Computed values

In₃Al₂P₂Bi₃ (R3m) by HSE06 => formation energy per atom -0.08 eV/atom